DFT results

Ge2LaPt2Ti [P-3m1], on the lattice of LaTiNi2Ge2 | BEEF-vdW | electronic DOS in a window of about ±0.2 eV centered on the Fermi energy 0.617 states/eV per atom
zeta′-Au5Sn, -4.5% biaxial strain in the (11-20) plane, other dimensions held | r²SCAN | electronic DOS in a window of about ±0.2 eV centered on the Fermi energy 0.254 states/eV per atom | average in-plane stress (tensile positive) -17.23 GPa